DFT results

gas-phase ligand exchange Ru(EtCp)2 + AlH3 → RuH(EtCp) + AlH2(EtCp) by PW6B95-D3(BJ)//ωB97X-D3(BJ) (remark: not checked against measurements) -> transition-state enthalpy at 298 K (relative to the separated reactants, singlet path, step 1 of 2) 54.8 kJ/mol
gas-phase reaction HCl + Si(NH2)4 → NH3 + SiCl(NH2)3, second reactant: a molecular model of an amino group; surface modeled: silicon nitride by ωB97M-V//ωB97X-D3(BJ) (remark: not checked against measurements) -> transition-state enthalpy at 298 K (relative to the separated reactants, singlet path, step 2 of 2) -17.3 kJ/mol
abstraction RhCl(PF3)2(g) + SiH3(g) → Rh(PF3)2(g) + SiH3Cl(g) by PBE0-D3(BJ)//ωB97X-D3(BJ) (remark: the same calculation in ωB97M-V missed its lab check on activation energies; the saddle lies below the separated products; part of the path wasn't followed, so the barrier may be higher) -> transition-state enthalpy at 298 K (relative to the separated reactants, doublet path) -153.1 kJ/mol
gas-phase reaction Ru(C2H5)Cp(CO)2 + SiCl(OSiH3)3 → RuCpCl(CO)2 + Si(OSiH3)3(CH2CH3), second reactant: a molecular model of a chloride; surface modeled: silica by PBE0-D3(BJ)//ωB97X-D3(BJ) (remark: not checked against measurements) -> transition-state enthalpy at 298 K (relative to the separated reactants, singlet path, step 1 of 2) 156.3 kJ/mol